Calculated properties

| Formula | Case | Method | Remark | Defect passivation energy with chemical potentials set by H2 molecules (Fermi energy at Si midgap, negative if exothermic) [eV] |
|---|---|---|---|---|
| indium substituting for silicon with added hydrogen close to the interface between HfO2 and Si(001) | 3.0 Å inside the Si from interface 1, where its top (001) surface meets HfO2 | HSE06 | one site in one model; its depth differs with its charge; not checked against measurements | -0.79 |